At the r²SCAN level, C2InTi4 in R-3m, #166 shows a reflectivity at 450 nm of 45 %, a reflectivity at 550 nm of 46 %, a reflectivity at 633 nm of 49 % and a reflectivity at 650 nm of 51 %.
At the r²SCAN level, Ca2Ge3MnPt4 in P-4m2, #115 shows a net spin moment of 0.0 μ_B/atom.
According to r²SCAN+rVV10, ordered Cs0.5Rb0.5Se in P-62m, #189 has a closest Se–Se contact distance of 2.40 angstrom, a closest Rb–Se contact distance of 3.47 angstrom and a closest Cs–Se contact distance of 3.58 angstrom.
According to r²SCAN, Pd8GaSb2 in Immm has an unscreened Drude ħω_p of 4.35 eV, a lowest of the three principal unscreened plasma energies of 3.85 eV, a plasmonic FOM (−Re ε/Im ε) at 633 nm of 0.36, a solar absorptance α_s (opaque) of 37 %, a luminous transmittance T_lum for a 10 nm thin film of 26 % and a width of the hyperbolic frequency range of 0.00 eV.
According to r²SCAN+rVV10, C36H26Cl2N2O8 in P-1 has a magnitude of C_Q(Cl) of 68.2 MHz and a highest Cl NQR frequency of 34.2 MHz.
At the r²SCAN+rVV10 level, AgCrTe4 in P2/m, #10 shows a largest spin magnetic moment in an atom-centered sphere of 3.10 μ_B.
At the r²SCAN+rVV10 level, AsTe2Zr2 in R-3m, #166 shows an average partial charge on zirconium by Bader partitioning of 1.68 e, an average partial charge on arsenic by Bader partitioning of -1.72 e and an average partial charge on tellurium by Bader partitioning of -0.83 e.
According to r²SCAN, Cu3ZnZr in P21/m, #11 has a magnitude of C_Q(Zn) of 4.22 MHz and a highest Zn NQR frequency of 1.17 MHz.
According to r²SCAN, Cr2PPt8 in P4/mmm, #123 has a Cr 3d PDOS at E_F (states/eV/Cr atom) of 1.46, a Pt 5d PDOS at E_F (states/eV/Pt atom) of 0.79 and a P 3p PDOS at E_F (states/eV/P atom) of 0.14.
At the r²SCAN level, O2SScY in P4mm, #99 shows an average partial charge on yttrium by Bader partitioning of 2.18 e, an average partial charge on scandium by Bader partitioning of 2.04 e, an average partial charge on oxygen by Bader partitioning of -1.39 e and an average partial charge on sulfur by Bader partitioning of -1.43 e.
At the r²SCAN level, Ni3RhY2 in R-3m, #166 shows an average partial charge on yttrium by Bader partitioning of 1.53 e, an average partial charge on nickel by Bader partitioning of -0.62 e and an average partial charge on rhodium by Bader partitioning of -1.20 e.
At the r²SCAN level, Al4Ba2In3Mg in P-4m2, #115 shows a ⟨V_Bader⟩(Ba) of 28.4 Å^3, a ⟨V_Bader⟩(Mg) of 9.1 Å^3, a ⟨V_Bader⟩(In) of 33.5 Å^3 and a ⟨V_Bader⟩(Al) of 24.8 Å^3.
According to r²SCAN, Ba2Pt3Zn in Pmm2, #25 has a principal EFG component V_zz at the Zn site of 10.3 ×10²¹ V/m², a (V_xx − V_yy)/V_zz at the Zn site of 0.00, a magnitude of C_Q(Zn) of 30.4 MHz and a highest Zn NQR frequency of 9.12 MHz.
At the r²SCAN level, Ge3MoY in P63/mmc, #194 shows a Drude plasma frequency of 2.92 eV, a root-mean-square Fermi velocity of 4.64 ×10⁵ m/s, a figure of merit ρ_0λ of 28.1 ×10⁻¹⁶ Ω m², a lowest free-carrier plasma energy of 2.24 eV, an ω_p,max of 3.93 eV and a figure of merit ρλ along the optimal transport axis of 14.8 ×10⁻¹⁶ Ω m².
At the r²SCAN level, Fe3Ga3Mn2 in Pmmm, #47 shows an absorption cross section per unit volume of a small sphere in water from 400 to 700 nm of 17 μm²/μm³ and an absorption cross section per unit volume of a small sphere in water from 700 to 1350 nm of 5.7 μm²/μm³.
At the r²SCAN+rVV10 level, C12H12BrNO5 in P21, #4 shows an energy above the convex hull of 368 meV/atom, a cohesive energy of the solid of 4.78 eV per atom and a mass density of 1.77 g/cc.
At the r²SCAN+U level, K2CrF5 in C2/c shows a m_e* (DOS) of 11 m0, an effective DOS N_c (T = 300 K) of 8.6e+20 cm⁻³, an energy difference from the first conduction band to the next with the same spin of 0.80 eV, a hole DOS effective mass of 31 m0, a hole effective density of states (Nv) at 300 K of 4.3e+21 cm⁻³ and a ΔE to next VB (same spin) of 0.24 eV.
According to r²SCAN+rVV10, C12H16Br2N4NiO4 in P21/c, #14 has an electron occupation of the 2p subshell per nitrogen atom of 3.8, a VBM-referenced center of mass of the occupied N 2p partial DOS of -5.71 eV, an electron occupation of the 1s subshell per hydrogen atom of 0.5, a VBM-referenced center of mass of the occupied H 1s partial DOS of -7.01 eV, an electron occupation of the 3d subshell per nickel atom of 8.2 and a VBM-referenced center of mass of the occupied Ni 3d partial DOS of -1.49 eV.
According to r²SCAN, Au8Cu3In2 in Cmmm, #65 has an ε′(633 nm) of -16 and an imaginary part of the dielectric constant at a wavelength of 633 nm of 8.6.
According to r²SCAN, AuAs3 in Pmm2 has a wavelength of the reflectance dip of 630 nm and a R_min at the reflectivity dip of 63 %.
According to r²SCAN, Cu3La4MoO12 in P21/m, #11 has a hole effective mass along the b axis of 6.6 m0 and a c-axis hole effective mass of 8.9 m0.
According to r²SCAN, Ca5Ga in P4/mmm has a width of the hyperbolic frequency range of 0.00 eV and an interband ε_2 averaged over 800–2500 nm of 26.
According to r²SCAN shifted to the HSE06 gap, CrHgO8Se2 in C2/m, #12 has a calculated offset of the absorption onset above the band gap of 0.34 eV, a photon energy at which the direct absorption coefficient reaches 10 μm⁻¹ of 1.56 eV, an α at 589 nm (direct transitions only) of 0.00 per μm and a η_max of an ideal 0.5 μm thick solar cell (direct transitions only) of 14.6 %.
At the r²SCAN+rVV10 level, Cl8Cu2OsRb in P-1, #2 shows a net spin moment of 0.0 μ_B/atom.